Simulation summary

Sc3Zr3CoIn2 (space group P-62m)
functional: PBEsol
total magnetic moment per atom: 0.00 μB per atom

ReOsB4 (space group P-6m2)
functional: r2SCAN
total magnetic moment per atom: 0.00 μB per atom

Cu4Se3S (space group P3m1)
functional: r²SCAN+rVV10
total magnetic moment per atom: 0.00 μB per atom

CaMgAg4 (space group F-43m)
functional: r2SCAN
total magnetic moment per atom: 0.00 μB per atom